Simulation summary

## Ruddlesden-Popper Ca2SnO4, stress-free
r2SCAN+rVV10 results
remark: not checked against measurements
energy relative to 1 perovskite CaSnO3 + 1 rock-salt CaO: 168.9 meV per formula unit